Within PBEsol, cadmium tetraphosphide (CdP4) in P2_1/c (+1.5% [001] uniaxial strain) is found to have a longest P bond length in the first coordination shell of 2.279 Å and a mean strain normal to the load axis of -0.433 %.
Within PBE, Al7InN4P4 in Cm (+2% biaxial strain in the (010) plane) is found to have a longest P bond length in the first coordination shell of 2.451 Å and a relative change in the (010) interplanar spacing of -1.145 %.
InAuAl2P4 in Pmm2 (-0.8% [010] uniaxial strain) was studied in PBEsol, where its longest P bond length in the first coordination shell equals 2.555 Å and its mean strain normal to the load axis equals 0.281 %.
In2GaP3 in Imm2 was studied in PBEsol, where its longest P bond length in the first coordination shell equals 2.545 Å.